Calculated properties

Th2NBiS (I-4m2)
functional: OFR2
cell volume per atom: 24.6 Å^3/atom

LiRuO3 (R-3c), (11-20) surface, 7.6 Å film
functional: r²SCAN
mean density of states in a window of roughly ±0.2 eV centred on E_F: 0.475 states/eV per atom

Ge9Si5 (Cm), neutral silicon on the germanium site (site 8 of 9), 42-atom host supercell, Si-rich regime
functional: GGA-PBEsol
E_f: 0.03 eV

La3NbBi5 (P6_3/mcm)
functional: PET-OMat-S (machine-learned potential)
formation energy per atom: -0.68 eV atom⁻¹

KHfBr2Cl (Cmcm)
functional: MS-B86bl
mean density of states in a window of roughly ±0.4 eV centred on E_F: 0.349 states/eV per atom

HfV2B6 (10-10) (P6/mmm), 4.6 Å thick
functional: mBEEF
mean density of states in a window of roughly ±0.2 eV centred on E_F: 0.472 states/eV per atom

WReS4 (Cm), sheet, 2 layers
functional: rev-vdW-DF2
cleaving energy: 0.41 J m-2

Bi5SbSe2Te7 (Cm), sheet, thickness of 2 layers
functional: DFT-LDA
calculated minimum direct band gap: 0.546 eV

IrCo2NiGa4 (10-10) (R-3m), 4.7 Å thick
functional: r2SCAN+rVV10
magnetic moment: 0.40 Bohr magnetons per atom

Ir4Co5, (110) film, film thickness ~11 Å, {100}-oriented with respect to the parent cubic axes, Ru in place of the outermost Co
functional: GGA-PBEsol
work function: 5.41 eV

LaYPdCu (F-43m)
functional: HSE
mean density of states in a window of roughly ±0.2 eV centred on E_F: 0.619 states/eV per atom

In3Al4As5Sb2 (Cm), Cd substituting for In (site 2 of 3), 1 in 9
functional: HSE
calculated largest gap near E_F: 0.887 eV
calculated energy gap between occupied and unoccupied states: 0.000 eV

Pd5Ni2 (100) (I4/mmm), 6.7 Å thick
functional: SevenNet-0 (machine-learned potential)
surface energy per unit area: 1.53 J m-2

CsAlTe2 (C2/c), P substituting for Te, 1 in 24
functional: PET-OMat-S (machine-learned potential)
substitution energy: 1.29 eV

BaLa8Ir4 (P-1)
functional: r²SCAN
unit cell dimension a: 4.332 Å
b-axis lattice constant: 10.59 Å
cell length c: 10.66 Å

CaMgP2Se6 (R3)
functional: r2SCAN+D3(BJ)
cell volume per atom: 25.2 Å^3/atom

Rb2MoO2S2 (C2/c), niobium on the molybdenum site, site fraction 1/4
functional: HSE
calculated largest gap near E_F: 1.810 eV
calculated energy gap between occupied and unoccupied states: 1.426 eV
cell spin magnetic moment: 1 μ_B
maximum atom-resolved spin moment: 0.371 μ_B

LaAuGe (11-20) (P-6m2), 4.4 Å thick
functional: r²SCAN
surface energy per unit area: 1.20 J m-2

TaMnFeSn (F-43m), (110) surface, 10.7 Å film
functional: GGA-PBEsol
remark: doubtful
surface energy per unit area: 2.19 J m-2

In4Al4P3As5 (Cm), neutral arsenic on the phosphorus site (next to 3 Al and 1 In), 32-site supercell, all Δμ = 0 relative to the elemental phases
functional: GGA-PBEsol
E_f: 0.16 eV

MgZnHfO4 (Imma), neutral zinc on the hafnium site, 28-site supercell, all Δμ = 0 relative to the elemental phases
functional: r2SCAN+D3(BJ)
E_f: 9.90 eV

Na3LiC4N4 (Pm)
functional: GGA-PBEsol
remark: doubtful
effective mass of electrons: 2.06 m_0

TiNbAu (P4/nmm), neutral gold on the niobium site, 24 atoms per supercell
functional: r²SCAN
mean density of states in a window of roughly ±0.4 eV centred on E_F: 0.758 states/eV per atom

Pb2CdSnTe4 (110) (P4mm), 15.8 Å thick
functional: r²SCAN
mean nearest-neighbour distance: 3.032 Å
film thickness t from the outermost nuclear positions: 13.06 Å
shortest interatomic contact: 2.893 Å

Sr2Ag2PBi (P3m1)
functional: HSE
mean density of states in a window of roughly ±0.2 eV centred on E_F: 0.009 states/eV per atom

BaAl2Te4 (101) (P4/nbm), 7.8 Å thick
functional: HISS
remark: doubtful: it includes the strain energy of another functional's geometry
surface energy per unit area: 0.48 J m-2

Pd3Ni7 (C2/m)
functional: MEAM (force field)
cell volume per atom: 12.3 Å^3/atom

ordered Si0.25Ge0.75C (Amm2)
functional: N12
effective mass of electrons: 0.35 m_0

Fe2O3 (R-3c), ruthenium on the iron site, site fraction 1/16
functional: GGA-PBEsol
unit cell dimension a: 4.717 Å
cell length c: 13.29 Å
average distance from the impurity site to the 6 nearest atoms: 1.989 Å
atomic volume change ΔΩ/Ω_0: 1.559 %

BaCaZn, (100) film, with a thickness of about 14 Å, orientation given in the ordered crystal's own axes
functional: HISS+SOC
work function: 2.75 eV

In2Ga4BP7 (Cm), neutral phosphorus vacancy defect (site 5 of 7), 28 atoms per supercell
functional: r²SCAN
mean radial displacement of the defect's first coordination shell (positive outward): 0.029 Å
maximum atomic displacement in the host lattice: 0.653 Å

ZrTiSe4 (P2/m), Hf substituting for Zr, 1 in 4
functional: HSEsol
mean density of states in a window of roughly ±0.4 eV centred on E_F: 0.061 states/eV per atom